{"compound": "4-atom Ru cluster on bare Ti-terminated TiN(111)", "system": "minimum-energy surface-parallel geometry", "method": "DFT (PBEsol)", "remark": "includes a change of the slab's own moment; the slab's magnetism may be an artefact", "minimum intra-cluster Ru-Ru bond length [Å]": 2.95, "nearest-neighbour distance to surface Ti [Å]": 2.31, "total Bader charge of the cluster [e]": -3.81, "Σm_Hirshfeld over the cluster atoms (spin only) [μB]": 0.0, "cluster adhesion energy referenced to the unrelaxed gas-phase cluster in its supported shape (positive means bound) [eV]": 24.29}